| formula | space group | case | method | remark | ¹⁷⁷Hf Fermi contact hyperfine interaction [MHz] | axial part (A∥ − A_iso)/2 of the ¹⁷⁷Hf hyperfine tensor [MHz] |
|---|---|---|---|---|---|---|
| monoclinic HfO2 | - | nearest-neighbor La(Hf)–Nb(Hf) pair, charge -1, spin 1/2, about C1 symmetry, nucleus: Hf with 7 O at 2.04 to 2.25 Å, 3.51 Å from the atom with the most spin | r2SCAN on HSE06 geometries | hardly checked against measurements for such a metal; the isotropic part lacks core polarization | 5.86 | 0.22 |
| HfZrO4 | Pc | Sr on Hf's site next to Ta on Hf's site, polar orthorhombic phase, Hf and Zr in alternate (001) planes, charge 0, spin 1/2, about C1 symmetry, nucleus: Hf with 7 O at 2.03 to 2.26 Å, 2.08 Å from the atom with the most spin | DD-PBE0 on HSE06 geometries | this charge is never the stable one; the isotropic part lacks core polarization | -24.4 | -0.81 |
| AlN | - | nearest-neighbor Hf(Al)–Sc(Al) pair, charge -1, spin 1, about Cs symmetry, nucleus: Hf with 5 N at 2.05 to 2.79 Å, part of the defect and with the most spin | HSE | hardly checked against measurements for such a metal; the orbital term is left out, and may be large; the isotropic part lacks core polarization | 50.1 | 6.06 |
| HfSiO4 | I41/amd | Zn on Hf's site, charge -1, spin 1/2, about Cs symmetry, nucleus: Hf with 8 O at 2.08 to 2.30 Å, 2.16 Å from the atom with the most spin | DD-PBE0 on HSE06 geometries | this charge is never the stable one; the isotropic part lacks core polarization | -15.2 | -0.36 |
| hexagonal La2O3 | P-3m1 | Hf on La's site next to interstitial H, charge -1, spin 1/2, about Cs symmetry, nucleus: Hf with 5 O at 2.05 to 2.12 Å and 1 H at 2.10 Å, part of the defect, 4.13 Å from the atom with the most spin | r2SCAN on HSE06 geometries | hardly checked against measurements for such a metal; a lower, rearranged state exists; the cell is far too small for this state; the isotropic part lacks core polarization | 11.1 | 0.34 |
| alpha-quartz GeO2 | P3121 | nearest-neighbor Hf(Ge)–V(Ge) pair, charge -1, spin 1/2, about C1 symmetry, nucleus: Hf with 6 O at 1.97 to 2.57 Å, part of the defect, 2.57 Å from the atom with the most spin | DD-PBE0 on HSE06 geometries | the isotropic part lacks core polarization | -5.04 | -0.25 |
| α-quartz SiO2 | P3221 | nearest-neighbor Hf(Si)–O(i) pair, charge +2, spin 1, about C1 symmetry, nucleus: Hf with 6 O at 1.89 to 2.62 Å, part of the defect, 3.44 Å from the atom with the most spin | HSE | the isotropic part lacks core polarization | -0.72 | 0.04 |